Computed values

| compound | symmetry | method | density [g/cm3] | formation energy with respect to competing phases [meV per atom] | cohesive energy Ec [eV/atom] |
|---|---|---|---|---|---|
| Ga3OCl4 | P-1 | r²SCAN+rVV10 | 3.23 | 62 | 3.48 |